Relaxed structures from a DFT study of SiCl2N(CH3)2 adsorbed on Mo/Si-terminated tetragonal MoSi2(110)

They can include metastable forms and reference structures, such as a clean host or a free molecule. Learned potentials proposed many of the starting structures, and made any amorphous part.

A slab (C2Cl2H6Mo28NSi57), relaxed in rev-vdW-DF2 with the first 42 atoms held:
96
Lattice="12.0174 0 0 -6.0044 10.4182 0 0 0 25" pbc="T T F"
Si 10.746 0.245 6
Mo 8.155 0.744 6
Si 5.564 1.243 6
Si 3.021 1.733 6
Mo 0.43 2.232 6
Si 9.857 2.732 6
Si 7.314 3.222 6
Mo 4.723 3.721 6
Si 2.132 4.22 6
Si -0.411 4.71 6
Mo -3.002 5.209 6
Si 6.424 5.708 6
Si 3.881 6.198 6
Mo 1.29 6.697 6
Si -1.301 7.197 6
Si -3.844 7.686 6
Mo 5.583 8.186 6
Si 2.992 8.685 6
Si 0.449 9.175 6
Mo -2.142 9.674 6
Si -4.733 10.173 6
Mo 0 0 8.274
Si 9.426 0.499 8.274
Si 6.884 0.989 8.274
Mo 4.293 1.488 8.274
Si 1.702 1.988 8.274
Si -0.841 2.477 8.274
Mo 8.585 2.977 8.274
Si 5.994 3.476 8.274
Si 3.451 3.966 8.274
Mo 0.86 4.465 8.274
Si -1.731 4.964 8.274
Si 7.744 5.454 8.274
Mo 5.153 5.953 8.274
Si 2.562 6.452 8.274
Si 0.019 6.942 8.274
Mo -2.572 7.441 8.274
Si 6.854 7.941 8.274
Si 4.312 8.431 8.274
Mo 1.721 8.93 8.274
Si -0.871 9.429 8.274
Si -3.413 9.919 8.274
Si 10.775 0.234 10.533
Mo 8.156 0.738 10.509
Si 5.538 1.246 10.529
Mo 0.426 2.214 10.536
Mo 4.721 3.715 10.515
Mo 9.013 5.189 10.531
Mo 5.593 8.194 10.522
Mo -2.147 9.673 10.515
Si 3.009 1.738 10.565
Si 9.86 2.736 10.576
Si 7.311 3.221 10.58
Si 2.129 4.231 10.569
Si -0.41 4.718 10.573
Si 6.426 5.699 10.566
Si 3.88 6.195 10.577
Mo 1.295 6.734 10.553
Si -1.301 7.192 10.583
Si -3.841 7.675 10.562
Si 3.006 8.687 10.559
Si 0.436 9.184 10.562
Si -4.724 10.167 10.585
Si 9.496 0.499 12.658
Si 6.795 1.003 12.691
Mo 4.274 1.477 12.707
Mo 0.863 4.483 12.716
Mo 5.156 5.944 12.716
Mo -2.584 7.432 12.718
Si 1.671 2.034 12.836
Si -0.798 2.537 12.836
Mo 8.575 2.911 12.768
Si 5.961 3.479 12.833
Si 3.467 3.959 12.835
Si 7.763 5.437 12.848
Si 6.844 7.888 12.81
Si 4.338 8.367 12.824
Mo 1.751 9.044 12.796
Si -3.369 9.905 12.815
Mo 6.002 10.394 12.829
Si -1.761 4.971 12.855
Si 2.53 6.476 12.889
Si 0.059 6.959 12.892
Si -0.917 9.421 12.858
Si 2.176 10.024 14.971
Cl 5.905 10.383 15.249
Cl 8.348 1.84 15.301
H 2.177 7.516 15.866
N 2.652 9.475 16.514
C 2.638 8.026 16.725
H 3.669 7.648 16.846
H 9.265 0.855 17.448
H 2.061 7.779 17.631
C 3.224 10.197 17.643
H 4.253 9.844 17.827
H 2.623 10.017 18.55

A slab (C2Cl2H6Mo28NSi57), relaxed in rev-vdW-DF2 with the first 42 atoms held:
96
Lattice="12.0174 0 0 -6.0044 10.4182 0 0 0 25" pbc="T T F"
Si 10.746 0.245 6
Mo 8.155 0.744 6
Si 5.564 1.243 6
Si 3.021 1.733 6
Mo 0.43 2.232 6
Si 9.857 2.732 6
Si 7.314 3.222 6
Mo 4.723 3.721 6
Si 2.132 4.22 6
Si -0.411 4.71 6
Mo -3.002 5.209 6
Si 6.424 5.708 6
Si 3.881 6.198 6
Mo 1.29 6.697 6
Si -1.301 7.197 6
Si -3.844 7.686 6
Mo 5.583 8.186 6
Si 2.992 8.685 6
Si 0.449 9.175 6
Mo -2.142 9.674 6
Si -4.733 10.173 6
Mo 0 0 8.274
Si 9.426 0.499 8.274
Si 6.884 0.989 8.274
Mo 4.293 1.488 8.274
Si 1.702 1.988 8.274
Si -0.841 2.477 8.274
Mo 8.585 2.977 8.274
Si 5.994 3.476 8.274
Si 3.451 3.966 8.274
Mo 0.86 4.465 8.274
Si -1.731 4.964 8.274
Si 7.744 5.454 8.274
Mo 5.153 5.953 8.274
Si 2.562 6.452 8.274
Si 0.019 6.942 8.274
Mo -2.572 7.441 8.274
Si 6.854 7.941 8.274
Si 4.312 8.431 8.274
Mo 1.721 8.93 8.274
Si -0.871 9.429 8.274
Si -3.413 9.919 8.274
Mo 8.149 0.747 10.513
Mo 0.43 2.226 10.529
Mo 4.726 3.724 10.515
Mo -2.996 5.208 10.514
Mo 1.291 6.698 10.523
Mo 5.591 8.187 10.52
Mo -2.136 9.672 10.515
Si 10.738 0.234 10.56
Si 5.562 1.246 10.57
Si 3.019 1.734 10.578
Si 9.861 2.728 10.573
Si 7.315 3.223 10.572
Si 2.134 4.221 10.565
Si -0.409 4.708 10.569
Si 6.428 5.707 10.563
Si 3.888 6.21 10.572
Si -1.298 7.195 10.574
Si -3.842 7.686 10.562
Si 2.997 8.685 10.588
Si 0.448 9.177 10.562
Si -4.722 10.171 10.556
Mo 4.292 1.493 12.727
Mo 8.589 2.971 12.727
Mo 0.867 4.465 12.723
Mo 5.162 5.954 12.719
Mo -2.579 7.442 12.723
Mo 1.699 8.94 12.717
Mo 6.008 10.412 12.747
Si 9.424 0.479 12.784
Si 6.908 0.995 12.817
Si 5.967 3.475 12.822
Si 3.471 3.96 12.809
Si -1.755 4.964 12.816
Si 7.772 5.444 12.811
Si 2.552 6.473 12.806
Si 0.037 6.939 12.826
Si 6.814 7.939 12.796
Si -0.904 9.436 12.828
Si -3.394 9.918 12.823
Si 1.662 1.981 12.852
Si -0.809 2.477 12.85
Si 4.288 8.416 13.139
Si 5.841 9.728 15.119
N 4.356 8.51 15.178
H 5.409 6.66 15.276
H 2.251 8.48 15.441
H 2.981 10.125 15.438
H 3.643 6.569 15.634
C 4.558 7.167 15.768
C 3.121 9.088 15.762
Cl -4.647 8.584 16.073
Cl 11.382 0.666 16.68
H 4.788 7.246 16.842
H 3.176 9.074 16.862

A slab (C2Cl2H6Mo28NSi57), relaxed in rev-vdW-DF2 with the first 42 atoms held:
96
Lattice="12.0174 0 0 -6.0044 10.4182 0 0 0 25" pbc="T T F"
Si 10.746 0.245 6
Mo 8.155 0.744 6
Si 5.564 1.243 6
Si 3.021 1.733 6
Mo 0.43 2.232 6
Si 9.857 2.732 6
Si 7.314 3.222 6
Mo 4.723 3.721 6
Si 2.132 4.22 6
Si -0.411 4.71 6
Mo -3.002 5.209 6
Si 6.424 5.708 6
Si 3.881 6.198 6
Mo 1.29 6.697 6
Si -1.301 7.197 6
Si -3.844 7.686 6
Mo 5.583 8.186 6
Si 2.992 8.685 6
Si 0.449 9.175 6
Mo -2.142 9.674 6
Si -4.733 10.173 6
Mo 0 0 8.274
Si 9.426 0.499 8.274
Si 6.884 0.989 8.274
Mo 4.293 1.488 8.274
Si 1.702 1.988 8.274
Si -0.841 2.477 8.274
Mo 8.585 2.977 8.274
Si 5.994 3.476 8.274
Si 3.451 3.966 8.274
Mo 0.86 4.465 8.274
Si -1.731 4.964 8.274
Si 7.744 5.454 8.274
Mo 5.153 5.953 8.274
Si 2.562 6.452 8.274
Si 0.019 6.942 8.274
Mo -2.572 7.441 8.274
Si 6.854 7.941 8.274
Si 4.312 8.431 8.274
Mo 1.721 8.93 8.274
Si -0.871 9.429 8.274
Si -3.413 9.919 8.274
Si 10.768 0.239 10.532
Mo 8.159 0.746 10.503
Si 5.537 1.244 10.523
Mo 0.43 2.232 10.523
Mo 4.719 3.713 10.529
Mo 9.012 5.189 10.531
Mo 1.294 6.718 10.545
Mo 5.585 8.183 10.514
Mo -2.148 9.676 10.515
Si 3.006 1.735 10.574
Si 9.861 2.733 10.582
Si 7.314 3.225 10.578
Si 2.131 4.227 10.582
Si -0.408 4.713 10.577
Si 6.424 5.707 10.573
Si 3.879 6.199 10.582
Si -1.299 7.189 10.576
Si -3.843 7.677 10.564
Si 3.003 8.687 10.572
Si 0.444 9.178 10.566
Si -4.725 10.167 10.569
Si 9.498 0.466 12.703
Si 6.821 1.017 12.652
Mo 4.297 1.462 12.735
Mo 0.864 4.479 12.733
Mo 5.154 5.953 12.728
Mo -2.578 7.43 12.717
Mo 6.02 10.401 12.711
Si 1.666 1.992 12.849
Si -0.796 2.477 12.838
Mo 8.58 2.915 12.779
Si 5.96 3.501 12.826
Si -1.758 4.962 12.837
Si 7.772 5.44 12.843
Si 6.841 7.935 12.826
Si 4.349 8.421 12.849
Mo 1.722 9.047 12.786
Si -0.911 9.393 12.804
Si -3.385 9.897 12.831
Si 3.48 3.958 12.856
Si 2.528 6.489 12.884
Si 0.067 6.957 12.883
H 4.657 1.031 14.848
Si 1.679 10.098 15.083
Cl 8.47 1.908 15.242
H 5.905 2.044 15.697
C 5.338 1.113 15.789
H -1.342 8.893 15.838
N 0.175 10.395 15.963
C -0.511 9.217 16.496
H 4.613 1.202 16.616
H 0.19 8.377 16.596
Cl 2.956 9.279 16.555
H -0.925 9.44 17.494

A slab (C2Cl2H6Mo28NSi57), relaxed in rev-vdW-DF2 with the first 42 atoms held:
96
Lattice="12.0174 0 0 -6.0044 10.4182 0 0 0 25" pbc="T T F"
Si 10.746 0.245 6
Mo 8.155 0.744 6
Si 5.564 1.243 6
Si 3.021 1.733 6
Mo 0.43 2.232 6
Si 9.857 2.732 6
Si 7.314 3.222 6
Mo 4.723 3.721 6
Si 2.132 4.22 6
Si -0.411 4.71 6
Mo -3.002 5.209 6
Si 6.424 5.708 6
Si 3.881 6.198 6
Mo 1.29 6.697 6
Si -1.301 7.197 6
Si -3.844 7.686 6
Mo 5.583 8.186 6
Si 2.992 8.685 6
Si 0.449 9.175 6
Mo -2.142 9.674 6
Si -4.733 10.173 6
Mo 0 0 8.274
Si 9.426 0.499 8.274
Si 6.884 0.989 8.274
Mo 4.293 1.488 8.274
Si 1.702 1.988 8.274
Si -0.841 2.477 8.274
Mo 8.585 2.977 8.274
Si 5.994 3.476 8.274
Si 3.451 3.966 8.274
Mo 0.86 4.465 8.274
Si -1.731 4.964 8.274
Si 7.744 5.454 8.274
Mo 5.153 5.953 8.274
Si 2.562 6.452 8.274
Si 0.019 6.942 8.274
Mo -2.572 7.441 8.274
Si 6.854 7.941 8.274
Si 4.312 8.431 8.274
Mo 1.721 8.93 8.274
Si -0.871 9.429 8.274
Si -3.413 9.919 8.274
Mo 8.156 0.743 10.514
Si 5.582 1.239 10.54
Mo 0.411 2.237 10.504
Mo 4.721 3.713 10.528
Mo 9.01 5.213 10.514
Mo 1.288 6.698 10.515
Mo 5.582 8.184 10.517
Mo -2.141 9.68 10.528
Si 10.746 0.245 10.569
Si 2.994 1.738 10.588
Si 9.858 2.733 10.571
Si 7.315 3.221 10.578
Si 2.122 4.206 10.575
Si -0.414 4.712 10.566
Si 6.423 5.706 10.566
Si 3.879 6.195 10.564
Si -1.3 7.197 10.57
Si -3.846 7.69 10.566
Si 2.994 8.685 10.572
Si 0.449 9.176 10.577
Si -4.738 10.189 10.574
Mo 4.303 1.485 12.734
Mo 8.591 2.98 12.729
Mo 0.856 4.473 12.723
Mo 5.149 5.942 12.718
Mo -2.573 7.45 12.721
Mo 1.724 8.93 12.728
Mo 6.013 10.409 12.725
Si 9.396 0.508 12.819
Si 6.895 0.991 12.836
Si -0.775 2.462 12.824
Si 5.975 3.481 12.839
Si 3.465 3.944 12.807
Si -1.755 4.967 12.808
Si 7.768 5.451 12.816
Si 2.545 6.458 12.809
Si 0.045 6.943 12.822
Si 6.833 7.929 12.815
Si 4.343 8.429 12.824
Si -0.893 9.425 12.839
Si -3.392 9.936 12.802
Si 1.684 1.994 13.19
Si 3.83 1.557 15.16
N 1.948 1.944 15.231
H 2.193 4.056 15.411
H -4.696 10.334 15.399
H 0.512 3.448 15.62
H 0.03 1.156 15.65
C 1.088 0.901 15.837
C 1.578 3.247 15.83
Cl 4.657 3.026 16.447
Cl -2.007 10.267 16.408
H 1.263 0.839 16.922
H 1.736 3.228 16.919

A slab (C2Cl2H6Mo28NSi57), relaxed in rev-vdW-DF2 with the first 42 atoms held:
96
Lattice="12.0174 0 0 -6.0044 10.4182 0 0 0 25" pbc="T T F"
Si 10.746 0.245 6
Mo 8.155 0.744 6
Si 5.564 1.243 6
Si 3.021 1.733 6
Mo 0.43 2.232 6
Si 9.857 2.732 6
Si 7.314 3.222 6
Mo 4.723 3.721 6
Si 2.132 4.22 6
Si -0.411 4.71 6
Mo -3.002 5.209 6
Si 6.424 5.708 6
Si 3.881 6.198 6
Mo 1.29 6.697 6
Si -1.301 7.197 6
Si -3.844 7.686 6
Mo 5.583 8.186 6
Si 2.992 8.685 6
Si 0.449 9.175 6
Mo -2.142 9.674 6
Si -4.733 10.173 6
Mo 0 0 8.274
Si 9.426 0.499 8.274
Si 6.884 0.989 8.274
Mo 4.293 1.488 8.274
Si 1.702 1.988 8.274
Si -0.841 2.477 8.274
Mo 8.585 2.977 8.274
Si 5.994 3.476 8.274
Si 3.451 3.966 8.274
Mo 0.86 4.465 8.274
Si -1.731 4.964 8.274
Si 7.744 5.454 8.274
Mo 5.153 5.953 8.274
Si 2.562 6.452 8.274
Si 0.019 6.942 8.274
Mo -2.572 7.441 8.274
Si 6.854 7.941 8.274
Si 4.312 8.431 8.274
Mo 1.721 8.93 8.274
Si -0.871 9.429 8.274
Si -3.413 9.919 8.274
Mo 8.152 0.741 10.516
Mo 0.43 2.239 10.529
Mo 4.728 3.717 10.513
Mo 9.009 5.211 10.515
Mo 1.282 6.696 10.52
Mo 5.583 8.185 10.523
Mo -2.148 9.675 10.514
Si 10.744 0.244 10.566
Si 5.563 1.242 10.571
Si 3.017 1.736 10.573
Si 9.859 2.731 10.578
Si 7.316 3.219 10.57
Si 2.14 4.231 10.56
Si -0.422 4.712 10.556
Si 6.426 5.706 10.562
Si 3.876 6.198 10.588
Si -1.302 7.197 10.562
Si -3.846 7.688 10.573
Si 2.985 8.673 10.573
Si 0.445 9.176 10.563
Si -4.735 10.175 10.569
Mo 12.011 -0.001 12.723
Mo 4.289 1.493 12.727
Mo 8.586 2.971 12.727
Mo 0.866 4.471 12.747
Mo 5.174 5.943 12.717
Mo -2.565 7.441 12.722
Mo 1.711 8.929 12.719
Si 9.407 0.504 12.809
Si 6.91 0.989 12.822
Si 1.67 1.988 12.85
Si 5.97 3.47 12.816
Si 3.454 3.985 12.784
Si -1.75 4.966 12.824
Si 7.777 5.447 12.828
Si 0.06 6.943 12.796
Si 6.837 7.944 12.826
Si 4.322 8.41 12.807
Si -0.899 9.438 12.811
Si -3.39 9.919 12.816
Si -0.801 2.484 12.853
Si 2.586 6.467 13.139
Si 1.04 5.148 15.121
N 2.52 6.373 15.179
H 1.457 8.216 15.276
H 3.905 4.766 15.439
H 4.624 6.417 15.442
H 3.222 8.318 15.634
C 3.759 5.803 15.763
C 2.31 7.714 15.768
Cl -0.489 6.282 16.086
Cl 1.516 3.786 16.672
H 2.081 7.635 16.842
H 3.704 5.816 16.863
